Computed values

Task: estimate the r2SCAN+rVV10 result for ZnC6H2O4N2·2H2O [P-1, no. 2].
Answer: rms displacement at 298 K (Zn, a) 0.125 Å, rms displacement at 298 K (Zn, b) 0.118 Å, rms displacement at 298 K (Zn, c) 0.089 Å, rms displacement at 298 K (C, a) 0.113 Å, rms displacement at 298 K (C, b) 0.105 Å and rms displacement at 298 K (C, c) 0.093 Å

Q: What does r2SCAN+U and HSE06 give for TlMnF4 [C2/c]?
A: The static dielectric constant is 14.0.

Q: What does r2SCAN and r2SCAN+rVV10 give for ZrSrSe3 [Pnma, no. 62]?
A: The highest polar longitudinal frequency is 276 cm-1.

Q: What does r2SCAN+rVV10 give for Sr5As2P6 [C2/m]?
A: The rms displacement along one axis at 298 K (Sr) is 0.101 Å, the rms displacement along one axis at 298 K (As) is 0.095 Å and the rms displacement along one axis at 298 K (P) is 0.088 Å.

Task: estimate the r2SCAN with spin–orbit coupling result for hole carriers in Al5P3Se3 [Pmm2, no. 25].
Answer: Seebeck coefficient at 900 K (doping 1e+18 per cm³) 655 μV/K, Seebeck coefficient at 900 K (doping 1e+19 per cm³) 466 μV/K, Seebeck coefficient at 900 K (doping 1e+20 per cm³) 268 μV/K and Seebeck coefficient at 900 K (doping 1e+21 per cm³) 76 μV/K

Q: What does r²SCAN give for chalcopyrite GaCuS2?
A: The band gap's slope at 300 K is -0.32 meV/K, the band gap's zero point shift is -97 meV, the band gap's shift at 300 K is -149 meV, the band gap's change from 0 to 300 K is -52 meV and the mean electronic permittivity is 7.40.
When it is measured, the electronic permittivity is 6.15 (chalcopyrite).

Q: What does r2SCAN+U give for Fe2Sr3O5 [Immm, no. 71]?
A: The rms displacement at 298 K (O, a) is 0.110 Å, the rms displacement at 298 K (O, b) is 0.078 Å and the rms displacement at 298 K (O, c) is 0.076 Å.

Task: estimate the r²SCAN result for Ba2V2O7 [P-1] (at 300 K).
Answer: cubic forces at classical thermal displacements percent of harmonic 15, four phonon percent of heat carrying phonons scattering 12 and tunnelling percent of conductivity 29